Simulation summary

Ir in Fm-3m, cubic, freestanding 1.11 nm (111) film, 5 atomic layers, with 7.8 H atoms/nm² adsorbed in an ordered layer on the top face, 300 K, current along [1-21] / PBEsol on rescaled r2SCAN geometries (remark: not checked against measurements) / width-normalized ballistic conductance: 21.5 G₀/nm / ballistic conductance per unit cross-sectional area: 1.51 ×10¹⁵ S/m² / area-normalized ballistic conductance relative to bulk: 0.744 / electrical conductivity normalized to the bulk value for the same constant relaxation time: 0.565 / ballistic conductance normalised by that of the bare film for the same transport direction: 0.843
Ti-doped t-ZrO₂ (P42/nmc, 6.25% Ti on cation sites), clamped to the polar phase's (111) plane at +3% biaxial strain, in its own lowest orientation, one quasi-random Zr30Ti2O64 cell / r2SCAN+rVV10 (remark: the tetragonal cell is distorted, and is tetragonal only on average) / average Bader charge of Ti: 2.35 e / average Bader charge of Zr: 2.69 e / average Bader charge of O: -1.33 e
diffusion of the As interstitial or interstitialcy along the Σ19 (331)[1-10] symmetric tilt grain boundary in diamond-cubic Si, charge 0 / r²SCAN (remark: not checked against measurements) / migration energy along [1-10]: 0.69 eV
splitting of surface-bound SiO into adsorbed oxygen and silicon atoms on Al-terminated CuAl₂(001) in the θ phase / harmonic transition-state theory on RPBE//rev-vdW-DF2 / log10(k_f/s⁻¹) at 200 °C: 8.2 / log10(k_f/s⁻¹) at 300 °C: 9.0 / log10(k_f/s⁻¹) at 400 °C: 9.6 / log10(k_rev/s⁻¹) at 300 °C, per site at unit coverages: -2.1 / common logarithm of the reaction probability per molecule striking the surface from the gas at 300 °C: 0.0
gas-phase electron-impact dissociative ionization Sn(O)H + e⁻ → O⁺ + SnH + 2e⁻ / CCSD(T)//ωB97X-D3(BJ) (remark: not checked against measurements) / 0 K thermochemical threshold energy: 17.06 eV
amorphous In-Ga-Zn oxide (In:Ga:Zn = 4:1:1), O atom (bonded to 2 In and 1 Ga; 3.73 Å from the defect) at interstitial H (charge +1; as a hydroxyl; nearest metals In at 2.7 Å, In at 2.8 Å, In at 2.9 Å, In at 3.0 Å and In at 3.1 Å) / r²SCAN (remark: such values missed their lab check; a learned potential made the glass; includes a lasting rearrangement of the glass) / nuclear quadrupole coupling constant C_Q of ¹⁷O: 5.25 MHz / quadrupole asymmetry parameter η: 0.25
gaseous InMe(NH2)2, name: diamido(methyl)indium / r2SCAN-D4//ωB97X-D3(BJ) (remark: not checked against measurements) / vertical ionization potential: 8.14 eV / EA_ad: 0.45 eV / vertical electron detachment energy of the anion: 1.05 eV
elementary step AlH₂(N(CH₃)₃)* → AlH(N(CH₃)₃)* + H* over the Al-terminated Al₃Ti(110) slab / harmonic transition-state theory on rev-vdW-DF2 (remark: this method missed its lab check on barriers) / log10(k_f/s⁻¹) at 200 °C: 9.3 / log10(k_f/s⁻¹) at 300 °C: 10.0 / log10(k_f/s⁻¹) at 400 °C: 10.5 / log10(k_rev/s⁻¹) at 300 °C, per site at unit coverages: 11.2
gas-phase dissociation Ge(NHMe)4 → Ge(NHMe)3 + NHMe / ωB97M-V//ωB97X-D3(BJ) (remark: not checked against measurements) / bond cleavage energy at 0 K: 3.43 eV
transition state of the gas-phase ligand exchange Pt(MeCp)(CH3)3 + SiH2I2 → Pt(MeCp)(CH3)2I + SiH2ICH3, singlet path / ωB97X-D3(BJ) / bond-breaking Pt···C distance: 2.47 Å / Mayer bond index of the breaking Pt···C bond: 0.21 / bond-breaking Si···I distance: 2.59 Å / Mayer bond index of the breaking Si···I bond: 0.84 / Pt···I separation in the nascent bond: 2.78 Å / BO_Mayer(Pt–I) of the forming bond: 0.42
undercoordinated As with one dangling bond, two bonds to Ga and one to Al near the interface of Al₂O₃-capped, As-terminated GaAs(001), 1.0 Å into the GaAs from interface 2, the lower As-terminated (001) face of GaAs against Al2O3, total charge +1, reaction: among the atoms of As-H + H in a bond of the channel, a step that breaks As-Al and As-H and forms As-H and Ga-As / HISS + transition-state theory with a kT/h prefactor (remark: one path at one site in one model; a more direct path may be much lower; not checked against measurements) / order of magnitude, log10(k/s⁻¹), of the forward rate with zero-point vibrational energy correction at 125 °C: 4.1 / order of magnitude, log10(k/s⁻¹), of the forward rate with zero-point vibrational energy correction at 400 °C: 7.9 / zero-point-corrected log10 of the reverse reaction rate in s⁻¹ at 125 °C: -9.0 / zero-point-corrected log10 of the reverse reaction rate in s⁻¹ at 400 °C: 0.2
oxygen vacancy (V_O) close to the interface between amorphous HfO₂ and amorphous In₃GaZn₂O₈, 5.1 Å into the amorphous HfO2 from interface 1, total charge +1, reaction: H in the O vacancy → the vacancy + H on a nearby anion / r2SCAN + transition-state theory with a kT/h prefactor (remark: one path at one site in one model; may include a change elsewhere in the stack; a lower spin state wasn't relaxed; not checked against measurements) / order of magnitude, log10(k/s⁻¹), of the forward rate with zero-point vibrational energy correction at 125 °C: -19.7 / order of magnitude, log10(k/s⁻¹), of the forward rate with zero-point vibrational energy correction at 400 °C: -6.2
aqueous-phase [Cu(NH₃)₄(H₂O)₂]2+, octahedral, doublet / ωB97M-V/SMD//B3LYP-D4 with no outer waters / energy of the highest occupied molecular orbital: -9.631 eV / energy of the lowest unoccupied molecular orbital (which may be diffuse): -0.034 eV / ΔE_solv (continuum model): -829.8 kJ/mol / molecular dipole moment referenced to the center of mass: 2.56 D
the gas-phase ligand exchange AlF3 + SiH2Cl2 → AlClF2 + SiH2ClF / ωB97X-D3(BJ) / entropy of activation at 298 K and 1 bar (singlet pathway, from separated reactants): -161.9 J/(mol K) / ZPE contribution to ΔH‡ relative to the separated reactants on the singlet surface: 4.5 kJ/mol
CH₃OH* → CH₃* + OH* on Mo(110) precovered with 7.1 F atoms/nm², 1.12 nm² cell / harmonic transition-state theory on RPBE//rev-vdW-DF2 (remark: the layer rearranges into a higher form than its reference, and a lower one may exist; the barrier may be too high, as the path starts above the reactants' lowest state) / log10(k_rev/s⁻¹) at 300 °C, per site at unit coverages: -4.1
beta-N₄Si₃ in P6₃/m, hexagonal, boron–phosphorus complex (B_Si–P_Si), in its lowest form at each charge / HSE06 (remark: the pair may not be bound; its two charges lie on unlike sites or axes; not checked against measurements) / (0/-2) charge transition level above the VBM at -1.5% hydrostatic volume change: 4.489 eV / (0/-2) charge transition level above the VBM at +1.5% hydrostatic volume change: 4.355 eV / (0/-2) charge transition level above the VBM at -2% biaxial strain in the (001) plane: 4.636 eV / (0/-2) charge transition level above the VBM at +2% biaxial strain in the (001) plane: 4.154 eV / CTL (0/-2) from the valence band edge at -1% strain, [100] uniaxial loading, most favourable orientation: 4.450 eV / CTL (0/-2) from the valence band edge at +1% strain, [100] uniaxial loading, most favourable orientation: 4.375 eV
diamond (C), nitrogen at an interstitial site, neutral, 1 unpaired electron, 1e20 defects/cm³ / HSE06 (partly with r2SCAN force constants) + T-matrix and Boltzmann transport (remark: the same calculation in r2SCAN missed its lab check; leaves out scattering by the defect's spin or reorientation; from a small supercell, whose images affect the defect strongly) / relative lowering of the 300 K lattice thermal conductivity: 63 % / 1/κ_defective − 1/κ_pristine at 300 K: 0.66 m K/kW
B4 OZn, sodium–vacancy complex (Na_Zn–v_O), in its lowest form at each charge / DD-r2SCAN (remark: not checked against measurements) / (+1/-1) CTL above the VBM: 2.60 eV / rate of change with pressure of E_T − E_V for the (+1/-1) level: -52 meV/GPa / pressure coefficient of the (+1/-1) transition level relative to the conduction band, as depth below the CBM: 68 meV/GPa
hydroxylated m-ZrO₂(-111) with 4.5 × 10¹⁴ bridging OH/cm², reaction [C4H9S]* + Hf(NMe2)4 → NMe2* + [C4H9S]Hf(NMe2)3 (Hf(NMe2)4 = tetrakis(dimethylamido)hafnium) at a full inhibitor layer of butanethiol (bound by BuSH + OH* → C4H9S* + H2O; 3.0 per nm²), 1.33 nm² cell / rev-vdW-DF2//r2SCAN+rVV10 (remark: not checked against measurements; in the adsorbed product the ligand only bridges to the surface) / adsorbed-product state energy with respect to the isolated reactants: -0.27 eV
BN in F-43m, cubic, boron–nitrogen divacancy (v_B–v_N), charge +1, spin 1/2, about Cs symmetry, nucleus: N with 3 B at 1.47 to 1.50 Å, 2.74 Å from the atom with the most spin, mean of 2 alike / DD-PBE0 on HSE06 geometries / ¹⁴N Fermi contact hyperfine constant: 12.7 MHz / nitrogen-14 anisotropic hyperfine parameter (A∥ − a)/2: 5.37 MHz / C_Q(¹⁴N): -2.19 MHz / spin density integrated over the atom's Voronoi cell: 0.096 electrons
an isolated pair of neutral N and Zr atoms, lowest electronic state found, classical scattering by the repulsive part of the potential, by centre-of-mass energy / scalar-relativistic LDA (remark: not checked against measurements) / MTCS at 100 eV: 2.46 Å² / MTCS at 300 eV: 1.52 Å² / MTCS at 1000 eV: 0.726 Å² / MTCS at 3000 eV: 0.321 Å²
bare Cu(111), tricarbonyl(trimethylenemethane)ruthenium adsorbed on a full inhibitor layer of pyridine (bound by pyridine → C5H4N* + ½ H2; 4.7 per nm²), less one molecule per cell,, 1.48 nm² cell / transition-state theory on optB88-vdW//r2SCAN+rVV10 (remark: not checked against measurements; with estimated vibrations) / activation energy for molecular desorption from the Arrhenius equation at 250 °C: 0.64 eV / log10 k_des (k_des in s⁻¹) for desorption of the intact molecule at 150 °C: 10.0 / log10 k_des (k_des in s⁻¹) for desorption of the intact molecule at 250 °C: 11.4 / log10 k_des (k_des in s⁻¹) for desorption of the intact molecule at 350 °C: 12.4
cadmoselite (CdSe), arsenic-on-selenium substitution / r2SCAN+rVV10 / number of unpaired electrons (q = +3): 0.0 / number of unpaired electrons (q = +1): 0.0 / number of unpaired electrons (q = 0): 1 / number of unpaired electrons (q = -1): 0.0
an interstitial O2 molecule in amorphous In-Ga-Zn oxide (In:Ga:Zn = 2:1:3), at a site beside a void where it rests at charge 0 as a triplet O2 molecule, with O bonded to In at 2.63 Å, and O bonded to no metal, Fermi level at the conduction band minimum, against O2 gas / HSE06 (remark: a learned potential made the glass; not checked against measurements, and a related check on crystals missed; without dispersion; one site in one model) / energy required to form the defect in charge state 0: 1.88 eV / energy required to form the defect in charge state -1: 1.19 eV / energy required to form the defect in charge state -2: 0.52 eV